DFT results

CoVScB₆ in Pmma, no. 51 by r²SCAN => volume 8 Å³/atom
AlRuVO5 in P2/c by r2SCAN+U => density 5.65 g/cm³, energy above competing phases 26 meV/atom, states at Fermi level 0.11 per eV per atom
GaZn₃N₃ in R3m, no. 160 by r²SCAN => formation energy -0.2 eV/atom
Cs₃HSe₂O₈ in C2/m, no. 12 by r²SCAN => shear modulus 10 GPa, Young's modulus 27 GPa
FeP₃N₆ in Ibam, no. 72 by r2SCAN+rVV10 => net magnetic moment 0.1 μB/atom
AlZnAu₄Sc₂ in P3̄m1, no. 164, (0001) face by r²SCAN => surface energy 1.4 J/m2
Bi₃SbPo₂Te₄ in R3̄m, no. 166 by r2SCAN+rVV10 => shear modulus 19 GPa, Young's modulus 47 GPa
RhV₄ in C2/m, no. 12, (110) face by r²SCAN => work function 4.2 eV
MgY₂C₂ in I4/mmm, no. 139 by r²SCAN (remark: the magnetic order is undecided) => largest atomic moment 0.03 μB, magnetisation 0.06 T, size of the spin polarisation at Fermi level 51 %
HfTa2Co9 in P-3m1, (10-10) surface by r²SCAN => surface energy 2.6 J/m2
WTiAg₂Cs₄S₈ in C2, no. 5 by HSE => net magnetic moment 0.0 μB/atom
Fe₄LiN₄ in I4/m, no. 87, (100) face by r²SCAN => work function 4.4 eV